First-principles data

DFT (r2SCAN) gives RhSn (space group P63/mmc) a density of states within about 0.2 eV of the Fermi level of 0.356 states/eV per atom and a mean Fermi velocity of 8.081 10⁵ m/s.

vdW-DF3-opt1 predicts that cubic NaCu2 (space group Fd-3m, No. 227) has a density of states within about 0.2 eV of the Fermi level of 0.266 states/eV per atom.

DFT (PBEsol) gives cubic Ti6Al2N (space group Fm-3m, No. 225) a density of states within about 0.2 eV of the Fermi level of 1.344 states/eV per atom, a shear modulus (Hill average) of 34.26 GPa, a Young's modulus (Hill average) of 95.23 GPa, an elastic constant C11 of 151.4 GPa, an elastic constant C12 of 140.6 GPa and an elastic constant C44 of 90.07 GPa.

DFT (PBEsol) gives Zr3FeZn2 (space group P4/mmm) a density of states within about 0.2 eV of the Fermi level of 0.583 states/eV per atom, a spin polarisation near the Fermi level of 13.28 %, a shear modulus (Hill average) of 35.16 GPa, a Young's modulus (Hill average) of 96.55 GPa, an elastic constant C11 of 180.2 GPa and an elastic constant C12 of 103.7 GPa.

hybrid DFT (HSE06) predicts that BaAlAgGe2 (space group I-4m2) (on the lattice of BaMgAgGe2) has a density of states within about 0.2 eV of the Fermi level of 0.247 states/eV per atom.

DFT (PBEsol) predicts that tetragonal Sc2RuNi (space group P4/mmm, No. 123) has a density of states within about 0.2 eV of the Fermi level of 0.413 states/eV per atom, a shear modulus (Hill average) of 63.63 GPa, a Young's modulus (Hill average) of 165.1 GPa, an elastic constant C11 of 247.0 GPa, an elastic constant C12 of 88.09 GPa and an elastic constant C13 of 81.07 GPa.

HISS gives RuCo2Ga (space group Fm-3m) a density of states within about 0.2 eV of the Fermi level of 0.353 states/eV per atom, a spin polarisation near the Fermi level of -30.87 %, a shear modulus (Hill average) of 76.04 GPa, a Young's modulus (Hill average) of 193.3 GPa, an elastic constant C11 of 192.6 GPa and an elastic constant C12 of 114.7 GPa.

DFT (r2SCAN) gives hexagonal Pd3Al (space group P6_3/mmc, No. 194) (on the lattice of Ag3Al) a density of states within about 0.2 eV of the Fermi level of 0.777 states/eV per atom.

rev-vdW-DF2 predicts that cubic Pt6Ag2B (space group Fm-3m, No. 225) (remark: doubtful) has a density of states within about 0.2 eV of the Fermi level of 0.865 states/eV per atom.

AM05 predicts that tetragonal Ru2CuAl (space group P4/mmm, No. 123) has a density of states within about 0.2 eV of the Fermi level of 0.815 states/eV per atom.

vdW-DF-C09 gives cubic tricopper silicide (space group Pm-3m, No. 221) a density of states within about 0.2 eV of the Fermi level of 0.287 states/eV per atom and a mean Fermi velocity of 9.815 10⁵ m/s.

DFT (PBEsol) predicts that MoCu4 (space group I4/mmm) has a density of states within about 0.2 eV of the Fermi level of 0.414 states/eV per atom, a Drude plasma energy (mean over directions) of 6.489 eV, a Drude plasma energy (in the basal plane) of 7.312 eV, a Drude plasma energy (along c) of 4.406 eV, a resistivity times mean free path, ρλ (mean over directions) of 8.995 10⁻¹⁶ Ω m² and a resistivity times mean free path, ρλ (in the basal plane) of 7.271 10⁻¹⁶ Ω m².

LAK gives 211 MAX phase Ta2AlC (-2% biaxial strain in the (11-20) plane) a density of states within about 0.2 eV of the Fermi level of 0.276 states/eV per atom.

DFT (LDA) gives Sn7Ge (space group I-42m) a density of states within about 0.2 eV of the Fermi level of 0.494 states/eV per atom.

DFT (LDA) gives LaAuIn5 (space group P4/mmm) a density of states within about 0.2 eV of the Fermi level of 0.418 states/eV per atom.

DFT (PBEsol) predicts that tetragonal VNbMo6 (space group P4/mmm, No. 123) has a density of states within about 0.2 eV of the Fermi level of 0.500 states/eV per atom.

revTPSS gives orthorhombic NbCr3 (space group Immm, No. 71) a density of states within about 0.2 eV of the Fermi level of 0.622 states/eV per atom and a mean Fermi velocity of 5.036 10⁵ m/s.

DFT (PBEsol) predicts that tetragonal Au2Ag (space group I4/mmm, No. 139) has a density of states within about 0.2 eV of the Fermi level of 0.284 states/eV per atom, a mean Fermi velocity of 11.87 10⁵ m/s, a Drude plasma energy (mean over directions) of 8.384 eV, a Drude plasma energy (in the basal plane) of 8.213 eV, a Drude plasma energy (along c) of 8.715 eV and a resistivity times mean free path, ρλ (mean over directions) of 9.050 10⁻¹⁶ Ω m².

HISS predicts that tetragonal Ag5Al (space group P4/mmm, No. 123) (at 6 GPa) has a density of states within about 0.2 eV of the Fermi level of 0.229 states/eV per atom.

DFT (r2SCAN) predicts that hexagonal manganese germanium nitride (space group P6_3/mmc, No. 194) has a density of states within about 0.2 eV of the Fermi level of 0.268 states/eV per atom, a spin polarisation near the Fermi level of 4.74 %, a shear modulus (Hill average) of 121.8 GPa, a Young's modulus (Hill average) of 301.8 GPa, an elastic constant C11 of 293.0 GPa and an elastic constant C12 of 96.92 GPa.

hybrid DFT (HSE06) gives tetragonal MoVAl6 (space group P4/mmm, No. 123) a density of states within about 0.2 eV of the Fermi level of 0.320 states/eV per atom, a shear modulus (Hill average) of 92.26 GPa, a Young's modulus (Hill average) of 227.7 GPa, an elastic constant C11 of 217.4 GPa, an elastic constant C12 of 137.4 GPa and an elastic constant C13 of 74.48 GPa.

HSE03 gives hexagonal ZrWGe (space group P-62m, No. 189) a density of states within about 0.2 eV of the Fermi level of 0.894 states/eV per atom.

DFT (PBEsol) predicts that hexagonal YZnP (space group P-6m2, No. 187) (on the lattice of YCuP) has a density of states within about 0.2 eV of the Fermi level of 0.111 states/eV per atom, a resistivity times mean free path, ρλ (mean over directions) of 80.06 10⁻¹⁶ Ω m² and a resistivity times mean free path, ρλ (in the basal plane) of 80.43 10⁻¹⁶ Ω m².

DFT (r2SCAN) predicts that orthorhombic In2Al2As3N (space group Amm2, No. 38) has a density of states within about 0.2 eV of the Fermi level of 0.100 states/eV per atom.